Simulation summary

Ba₂Zn₂Sb₂O in P6₃/mmc
functional: r2SCAN+SOC
remark: The undoped crystal's own electrons and holes change the coefficient by 10 μV/K or more up to 10¹⁹ per cm³ at 900 K, and the second set's often at heavier doping and lower temperature too. Those values hang on the gap, and on giving electrons and holes the same relaxation time. r2SCAN usually makes a gap too narrow. HSE06 gives these bands a gap of 0.85 eV
intrinsic carrier density at 300 K: 2.7e+13 cm⁻³

IrNb₃S₈ in C2/c
functional: r2SCAN+rVV10
main component Vzz of the EFG tensor at Ir: -4.97 ×10²¹ V/m²
(Vxx − Vyy)/Vzz at the Ir site: 0.20
absolute value of the nuclear quadrupole coupling constant of iridium: 98.2 MHz
highest-frequency Ir NQR line: 49.4 MHz

Sr₂MgRhO₅ in Cmc2₁
functional: r2SCAN shifted to the HSE06 gap
589 nm refractive index: 1.61

SrMg₉Ir₂ in I4₁/amd
functional: DFT (r2SCAN)
main component Vzz of the EFG tensor at Ir: -6.57 ×10²¹ V/m²
(Vxx − Vyy)/Vzz at the Ir site: 0.72

La₆IrIn₂ in P6̄2m
functional: DFT (r2SCAN)
main component Vzz of the EFG tensor at Ir: 35.4 ×10²¹ V/m²
(Vxx − Vyy)/Vzz at the Ir site: 0.03
absolute value of the nuclear quadrupole coupling constant of iridium: 699 MHz
highest-frequency Ir NQR line: 350 MHz

RuIr in Pmmn, 193Ir Mössbauer spectrum
functional: DFT (r2SCAN)
QS(Ir): -0.02 mm/s

Pb₃ZrTi₂O₉ in Pmm2
functional: GW (G0W0 from r2SCAN)
quasiparticle weight at the conduction band minimum: 0.74

NiAuGa4 in P4/mmm
functional: DFT (r2SCAN)
main component Vzz of the EFG tensor at Au: -13.5 ×10²¹ V/m²
(Vxx − Vyy)/Vzz at the Au site: 0.00

V2IrPd in P4/mmm
functional: r2SCAN+SOC
magnetocrystalline anisotropy coefficient: 0.99 MJ/m³
E_MAE: 0.17 meV per magnetic atom

ferroelectric orthorhombic HfO₂, indium dopant on a hafnium site (In_Hf), in the growth that favours it most
functional: r2SCAN with HSE06 band edges
remark: further charges may be stable
defect formation energy ΔHD,q (q = +1, EF = EV): 1.48 eV
defect formation energy ΔHD,q (q = 0, EF = EV): 1.98 eV
defect formation energy ΔHD,q (q = -1, EF = EV): 2.81 eV

pyrochlore La₂Hf₂O₇, niobium dopant on a hafnium site (Nb_Hf)
functional: r2SCAN with HSE06 band edges
number of unpaired electrons in the -1 charge state: 0.00

Ga₃AsSe₃ in Cm
functional: r2SCAN+rVV10
one-dimensional r.m.s. amplitude of vibration of gallium atoms at 0 K: 0.044 Å
one-dimensional r.m.s. amplitude of vibration of arsenic atoms at 0 K: 0.041 Å
one-dimensional r.m.s. amplitude of vibration of selenium atoms at 0 K: 0.045 Å